When the etch step *CoF + *F → CoF2(g) (the Co is an adatom, and takes F from the terrace) on Co(0001) with 10.7 F per nm² on its terrace (0.84 nm² cell) is calculated with r2SCAN+rVV10 (remark: not checked against measurements; no saddle was found; the open-shell product is less sure), the overall barrier including desorption (largest rise from any state to a later one) is 2.20 eV.

We ran HSE06-D3(BJ)//r2SCAN+rVV10 on the etch step (*Ge)(*GeH)2GeH + F(g) → (*Ge)(*GeH)2Ge• + HF(g) (F• taking H) on Ge(110) with every top Ge atom bearing a single H (1.36 nm² cell) (remark: this method missed its lab check on barriers; a lower path may exist; no saddle was found; semilocal DFT tends to lower or remove radicals' barriers) and found that its overall barrier including desorption (largest rise from any state to a later one) is 0.19 eV.

We ran r2SCAN+rVV10 on the etch step *OH + *OH → *O + H2O(g) (H2O forming from OH and a neighbouring OH; once the site has reacted with 2 HF) on bare (110)-oriented rutile SnO2 surface (1.29 nm² cell) (remark: not checked against measurements; a better way to the gas may need less; sensitive to the slab's thickness; the initial surface may have a lower form) and found that its overall energy barrier (largest increase from any state to a subsequent one, including desorption) is 3.75 eV.

We ran r2SCAN+rVV10 on rescaled rev-vdW-DF2 geometries on near-surface F migration away from the bulk at stepped Mo(321) (the most weakly bound atom of an adsorbed layer of 10.8 F atoms/nm² (6 per cell), with the others left on the surface, from its most stable site 2.15 to 4.3 Å deep to that up to 2.15 Å deep) (remark: not checked against measurements) and found that its ZPE-uncorrected overall barrier is 0.37 eV.

When the ligand transfer F* + SiHCl(CH3)2 → Cl* + SiHF(CH3)2, which hands Cl to a top Al atom (originally bonded to 5 F) on α-AlF3(11-20) (1.39 nm² cell) is calculated with rev-vdW-DF2//r2SCAN+rVV10 (remark: r2SCAN+rVV10 missed its lab check on barriers; a lower path may exist; a more strongly bound state lies off this path; the ligand ends on another atom), the overall barrier including desorption (largest rise from any state to a later one) is 0.81 eV.

We ran r2SCAN+rVV10 on rescaled rev-vdW-DF2 geometries on H penetration into Pd(111) (the most weakly bound atom of an adsorbed layer of 15.1 H atoms/nm² (9 per cell), with the others left on the surface, from its most stable site up to 2.15 Å deep to that 2.15 to 4.3 Å deep) (remark: not checked against measurements) and found that its ZPE-uncorrected overall barrier is 0.16 eV.

When the reaction N-H* + Ni(acac)2 → N-Ni(acac)* + Hacac (first ligand exchange) on β-Si3N4(0001) with 6.0 NH2 and 6.0 NH per nm² (1.50 nm² cell) is calculated with rev-vdW-DF2//r2SCAN+rVV10 (remark: r2SCAN+rVV10 missed its lab check on barriers; a spin crossing wasn't calculated; the path ends above the lowest product, and the step's own rise may be far lower), the overall energy barrier including desorption (largest rise from any state to a later one) is 1.82 eV.

When the reaction O-H* + Ni(iPr-amd)2 → O-Ni(iPr-amd)* + HiPr-amd (first ligand exchange; iPr-amd = N,N'-diisopropylacetamidinato) on OH-terminated α-Al2O3(0001) with a bridging-OH coverage of 15.3 per nm² (1.37 nm² cell) is calculated with HSE06-D3(BJ)//r2SCAN+rVV10 (remark: r2SCAN+rVV10 missed its lab check on barriers; a higher saddle may lie on the way; a spin crossing wasn't calculated; the path ends above the lowest product, and the step's own rise may be far lower), the overall energy barrier including desorption (largest rise from any state to a later one) is 1.21 eV.